DFT results

r2SCAN on HSE06 geometries run on m-HfO2, zirconium-on-hafnium substitution neighboring a lutetium-on-hafnium substitution, charge +1, spin 1, about C1 symmetry, nucleus: O with 1 Zr at 2.07 Å, 1 Hf at 2.10 Å, 1 O at 2.34 Å and 1 Lu at 2.43 Å, 2.95 Å from the atom with the most spin finished: ¹⁷O quadrupole coupling constant = -7.74 MHz, atomic spin population (Voronoi partitioning) = 0.449 electrons
ωB97M-V/SMD//B3LYP-D4 run on oxidation of the Ge–Si bond in SiGe (modeled by the cluster Ge(OH)3-SiH3) by H2O2 combined with HF in aqueous solution, 3 further explicit waters, etchant at 1 mol/L, its parts already together, multistep oxidation (remark: this method missed its lab check; ωB97M-V's barriers for Ge and SiGe are far above those from measured etch rates) finished: ΔG‡ at 25 °C (maximum rise in G from the reactants or any prior minimum) = 84.6 kJ/mol, log10 of the Eyring rate constant per bond (s⁻¹) at 25 °C and 1 M preassociated etchant = -2.0
harmonic transition-state theory on RPBE//rev-vdW-DF2 run on NiCl2* scission to NiCl* + Cl* on Si-terminated NiSi2 (111) precovered by 8.7 Cl nm⁻², 1.15 nm² cell (remark: the surface itself rearranges; the layer rearranges into a higher form than its reference, and a lower one may exist; the saddle has no imaginary mode on a rigid slab) finished: log10 of the reverse reaction rate per site in s⁻¹ at unit coverages and 300 °C = 4.2
DFT-r2SCAN run on Al3Nb (I4/mmm), chlorine interstitial defect, another low site, Cl next to 3 Al and 2 Nb, 1.35 Å from the nearest ideal Al site finished: Bader charge on Cl = -1.46 e, chlorine atomic volume V from Bader partitioning = 17.3 Å³
transition-state theory on HSE06-D3(BJ)//r2SCAN+rVV10 run on clean GaP(110), reaction H2O(g) → OH* + H* (dissociative adsorption; OH goes to the Ga atom and H to the P atom) at two bonded surface atoms (bare Ga and bare P), 1.25 nm² cell (remark: r2SCAN+rVV10 missed its lab check on barriers) finished: log10 of the gas-surface reaction rate per available site (s⁻¹) at a reactant partial pressure of 1 Torr and 400 °C = -1.3, log10 of the gas-surface reaction rate per available site (s⁻¹) at a reactant partial pressure of 1 Torr and 550 °C = -0.6, log10 of the gas-surface reaction rate per available site (s⁻¹) at a reactant partial pressure of 1 Torr and 700 °C = 0.0, log10 k for the surface reaction of the adsorbed reactant (k in s⁻¹, 400 °C) = 2.2, log10 k for the surface reaction of the adsorbed reactant (k in s⁻¹, 550 °C) = 4.2, log10 k for the surface reaction of the adsorbed reactant (k in s⁻¹, 700 °C) = 5.6
r2SCAN with HSE06 band edges run on O3PbZr (Pbam), germanium-on-zirconium substitution (remark: a further charge may be stable) finished: lower limit of the stable charge states = -2 e
ωB97M-V/SMD//B3LYP-D4 run on transition state in the aqueous cleavage of the Ge-Si bond of GeH2F-SiH3 (a cluster model of SiGe) by HF, 3 further explicit waters, etchant at 1 mol/L, direct path with no adduct; at this point: Ge-F forms, Ge-Si breaks and 3 H transfers finished: Wiberg bond index (WBI) for the Ge-Si bond to the departing group = 0.14, IAO partial charge of the central Ge = 1.26 e, net atomic charge of the leaving Si from IAO population analysis = -0.15 e, Ge-F WBO (bond being formed) = 0.59
DD-RSH-CAM run on Dy2O3 (Ia-3), argon interstitial defect (remark: this charge state isn't settled) finished: d_min(Ar–O), q = +3 = 2.45 Å, d_min(Ar–Dy), q = +1 = 2.53 Å, d_min(Ar–O), q = 0 = 2.54 Å, d_min(Ar–O), q = -1 = 2.52 Å, d_min(Ar–O), q = -2 = 2.50 Å
r2SCAN with semicore states run on amorphous indium gallium zinc oxide with an atomic ratio of In:Ga:Zn = 3:1:1, Ga atom (bonded to 4 O at 1.81 to 1.94 Å), defect-free, quenched sample 7 (remark: such values missed their lab check; a learned potential made the glass) finished: NQCC C_Q for Ga-71 = 29.1 MHz
r2SCAN+rVV10 run on a-MgSiO3, one Ne atom, at one cell's bottleneck, in a ring of 4 Mg, 1 Si and 5 O atoms, centred 2.02 Å from the nearest atom of the undisturbed glass, closest contact Ne to Mg 2.27 Å, at the transition state (remark: a learned potential made the glass; bonds of the glass change; counted from a lower form of the glass) finished: Ne Bader charge = -0.07 e, maximum host-atom displacement = 0.99 Å, strain energy of the glass network = 0.49 eV
r2SCAN ΔSCF on r2SCAN+rVV10 geometries run on bare Ni(111) surface, N atom (in NH2; bonded to 2 H, and to 2 Ni of the surface; one of 2 alike) of the adsorbed product of the step N2H4 → NH2* + NH2* (N2H4 dissociates at its N-N bond), coverage 1.20 per nm² (remark: not checked against measurements; the product may have lower forms) finished: work-function-corrected N 1s BE shift (adsorbate-free surface Φ added) relative to N bonded to 2 H and N in gas-phase N2H4 = -3.24 eV, N 1s BE shift due to initial-state effects (reference: N attached to 2 H and one other N in an isolated N2H4 molecule, after addition of the work function of the surface without adsorbate) = 0.93 eV, final-state term of the N 1s CLS (ref. N bound to 2 H and N in N2H4 gas, adsorbate-free surface WF added) = -4.17 eV
DFT-r2SCAN run on V_O–H complex near the m-HfO2(001)/a-SiO2 interface, 2.0 Å into the amorphous SiO2 from interface 1 (remark: one site in one model; includes a wider rearrangement of the stack; the same calculation in HSE06 missed its lab check) finished: thermodynamic transition level ε(+1/-1) referenced to the valence band maximum of monoclinic HfO2 = 4.21 eV